formula, space group, system, functional, remark, result
wurtzite AlN with Si on 6.25% of the cation sites and compensating vacancies on 2.08% of the cation sites, -, "(0001) film at +3% biaxial strain, one quasi-random Al44Si3N48 cell, uniform polarization reversal through the layered hexagonal structure", DFT (r2SCAN), not checked against measurements, ferroelectric switching barrier 215.3 meV per formula unit; energy difference between the reversed and initial states at fixed dopant positions -0.3 meV per formula unit; Psp (half the switching charge along c) 122.8 μC/cm2
N-on-O substitutional defect near the amorphous Al2O3/amorphous In3GaZn2O8 heterointerface, -, "a-In3GaZn2O8 side, 0.1 Å from interface 1, local coordination 1 Al + 1 Ga + 1 In", hybrid DFT (HSE06), one site in one model; its depth differs with its charge; this method missed its lab check, "Fermi contact coupling of 14N at the atom carrying the most spin, charge state +3 26.8 MHz"
tantalum diboride (TaB2), No. 191, "vacancy-assisted silver migration, substitutional on the Ta site, paired with V_Ta", PBEsol on r2SCAN geometries, the same calculation in r2SCAN missed its lab check; an upper bound, Q at fixed vacancy concentration 5.76 eV
IrF3* → IrF2* + F* on Ir(100), -, -, rev-vdW-DF2, further bonds break past the saddle, "Ir-F bond length in the transition state (breaking bond) 2.45 angstrom; ν_imag of the transition state (magnitude, slab frozen) 180 cm-1; Bader charge on the adsorbate in the transition state (net) -0.85 e; zero-point vibrational energy correction to the forward reaction barrier -0.04 eV"
amorphous In-Zn oxide (In:Zn = 5:1), -, "O atom (neighbours Zn at 2.06 Å (which has 5 O), In at 2.15 Å (5 O), In at 2.24 Å (6 O), In at 2.40 Å (5 O); 3.84 Å from the defect) at an O vacancy (charge 0; the missing O was bonded to 4 In; nearest metals In at 1.8 Å, In at 2.0 Å, In at 2.8 Å, In at 2.8 Å and In at 3.7 Å)", LAK with a full core hole on r2SCAN geometries, such values missed their lab check; a learned potential made the glass; the structure isn't a minimum in HSE06; it may ionize in a larger cell; includes a lasting rearrangement of the glass, O K-edge NEXAFS onset shift referenced to the same atom without the defect -0.07 eV; O K-edge XAS centroid shift vs. the same atom in the defect-free structure 0.27 eV
SiF3 adsorbed on Si-terminated IrSi(011) (axes b < a < c) precovered with 5.1 Cl per nm², -, slab area 1.57 × 10⁻¹⁴ cm² per cell, rev-vdW-DF2, this method missed its lab check on clean surfaces, "energy of formation from HF(g), SiH4(g) and H2(g) -4.48 eV; adsorption energy penalty vs. the clean surface (positive = weaker binding) 0.60 eV"
fluorinated monoclinic HfO2(-111) surface (18.3 F/nm²), -, "intact adsorbed SiH(NMe2)3, areal coverage of 0.76 per square nanometer", r2SCAN on r2SCAN+rVV10 geometries, "the surface is metastable, as it has a lower form; a bond of the surface opens", adsorbate-induced vacuum level shift relative to the adsorbate-free surface -2.87 eV
Al(CH3)F2* dissociation into AlF2* and CH3* on Pt(111), -, -, rev-vdW-DF2, -, "Al-C bond length in the transition state (breaking bond) 2.84 angstrom; ν_imag of the transition state (magnitude, slab frozen) 53 cm-1; Bader charge on the adsorbate in the transition state (net) 0.64 e; zero-point vibrational energy correction to the forward reaction barrier -0.01 eV"
silicon carbide (SiC), No. 216, "Ta on Si's site at the Si core of the Lomer edge dislocation, Burgers vector 1/2⟨110⟩, line along ⟨110⟩, glide plane (001), core structure: 5/7 ring, one defect per 12.3 Å of line", DFT (r2SCAN), this method missed its lab check in Si; the crystal between the cell's cores is strongly sheared, binding energy to the dislocation (positive = attractive) at a Fermi level 0.34 eV above the VBM 1.47 eV; binding energy to the dislocation (positive = attractive) at a Fermi level 1.66 eV above the VBM 1.47 eV
Lu7Pd2Te2, Imm2, "r2SCAN structure, axes a < c < b", LAK, -, Fermi velocity averaged over the Fermi surface 2.78 ×10⁵ m/s
"barium-doped HfO2, antipolar orthorhombic phase (Pbca), 6.25% of cation sites doped, 3.12% of oxygen sites vacant as compensation", -, "0% biaxial strain relative to the polar phase's (001) plane, lowest-energy orientation for this phase, one Hf30Ba2O62 SQS cell", HSE06 on r2SCAN+rVV10 geometries, not checked against measurements, "E_HOMO − E_HOMO(polar Pca2_1 film), anion-aligned -0.11 eV; conduction-band offset relative to the polar Pca21 film (anion-aligned) 0.19 eV"
polar orthorhombic (Pca21) Hf0.5Zr0.5O2 with Sr on 6.25% of the cation sites and compensating vacancies on 3.12% of the O sites, -, "ε = 0% (biaxial), (111) film, Hf15Zr15Sr2O62 SQS supercell, uniform P reversal, oxygen moving across the cation planes via a Pbcm structure", r2SCAN+rVV10, -, VTS per cation 33.65 Å3; theoretical E_gap (at the transition state) 3.93 eV